DFT results

Ge4SnSSe4 (R3m) by HSE06 => cell volume per atom 24 A^3/atom
Sc<sub>2</sub>MgC (#166) by PBEsol => DOS within ~0.2 eV of E<sub>F</sub> 0.781 states/eV per atom, average band velocity magnitude at E<sub>F</sub> 2.652 10⁵ m/s, G<sub>H</sub> 39.63 GPa, E<sub>VRH</sub> 99.03 GPa, C<sub>11</sub> 159.4 GPa, C<sub>12</sub> 47.50 GPa
CaBa<sub>2</sub>SeO<sub>6</sub> (#225) by r2SCAN (remark: without LO-TO splitting) => ω<sub>max</sub>(Γ) 713 cm-1
Mg2Cd2S3Te (Cmmm) by PBEsol => incompressibility 72 GPa
MgY3O (Pmmm) by r²SCAN+D3(BJ) => DOS within ~0.2 eV of E<sub>F</sub> 0.729 states/eV per atom
magnesium titanate (#62), on the lattice of MgSiO3 by r²SCAN0+SOC => calculated E<sub>g</sub> 5.4 eV; vs observed: unstrained MgTiO3 (geikielite, R-3): band gap 3.7 eV
Rb3Sc3TeSe5 (Cm) by vdW-DF3-opt1 (remark: doubtful: it includes the strain energy of another functional's geometry) => energy relative to the composition-weighted average of RbScTe<sub>2</sub> and RbScSe<sub>2</sub> in their R-3m forms 10.30 meV per atom
Ba<sub>2</sub>N<sub>2</sub>H (#15) by vdW-DF2 => DOS within ~0.2 eV of E<sub>F</sub> 0.445 states/eV per atom